Computed values

| compound | space group | method | result | lab value |
|---|---|---|---|---|
| ScCuP2 (scandium copper phosphide) | P4/nmm | r²SCAN+rVV10 | mass per unit volume 4.76 g cm⁻³; energy relative to competing phases 26 meV atom⁻¹; cohesion energy 4.77 eV atom⁻¹; N(EF) 0.19 per eV per atom | - |
| Zr2SnB2 (zirconium tin boride) | Cmmm | r²SCAN | mass per unit volume 6.82 g cm⁻³; cohesion energy 6.10 eV atom⁻¹; N(EF) 0.329 per eV per atom | - |
| CsInSiS4 | I-4 | r²SCAN+rVV10 | mass per unit volume 3.28 g cm⁻³; cohesion energy 3.96 eV atom⁻¹ | - |
| CaHAsO4 | P1 | r²SCAN | mass per unit volume 3.53 g cm⁻³; energy relative to competing phases 2 meV atom⁻¹; cohesion energy 4.68 eV atom⁻¹ | CaHAsO4 (weilite, P-1): density = 3.48 g/cm³ |
| lead monoxide | C2/c | r²SCAN+rVV10 | mass per unit volume 9.78 g cm⁻³; energy relative to competing phases 25 meV atom⁻¹; cohesion energy 4.22 eV atom⁻¹ | PbO (litharge (tetragonal), P4/nmm): density = 9.3 g/cm³; PbO (phase not stated): cohesive energy = 3.428 eV per atom (standard enthalpy of atomisation at 298 K) |
| niobium(V) oxychloride | Ama2 | r²SCAN | mass per unit volume 2.51 g cm⁻³; cohesion energy 4.52 eV atom⁻¹ | NbOCl3 (P42/mnm): density = 3.05 g/cm³ |
| GaAlSb2 (gallium aluminum antimonide) | R3m | r²SCAN | mass per unit volume 4.84 g cm⁻³; energy relative to competing phases 3 meV atom⁻¹; cohesion energy 3.13 eV atom⁻¹ | - |
| stibnite (antimony(III) sulfide) | Pnma | r²SCAN | mass per unit volume 4.35 g cm⁻³; energy relative to competing phases -55 meV atom⁻¹; cohesion energy 3.09 eV atom⁻¹ | density = 4.64 g/cm³ (288 to 298 K), cohesive energy = 3.12 eV per atom (heats of formation) |
| SrB2O4 | R-3 | r²SCAN+rVV10 | mass per unit volume 3.07 g cm⁻³; energy relative to competing phases 82 meV atom⁻¹; cohesion energy 6.60 eV atom⁻¹ | - |
| BaPbLuTaO6 | R3 | r²SCAN | mass per unit volume 8.98 g cm⁻³; energy relative to competing phases 11 meV atom⁻¹; cohesion energy 6.42 eV atom⁻¹ | - |
| lithium indium sulfide | Pmc21 | r²SCAN | mass per unit volume 3.38 g cm⁻³; energy relative to competing phases -62 meV atom⁻¹; cohesion energy 3.60 eV atom⁻¹ | LiInS2 (orthorhombic, Pna21): density = 3.54 g/cm³ |
| elpasolite K2LiScF6 | Fm-3m | r²SCAN | mass per unit volume 3.03 g cm⁻³; energy relative to competing phases -19 meV atom⁻¹; cohesion energy 4.87 eV atom⁻¹ | - |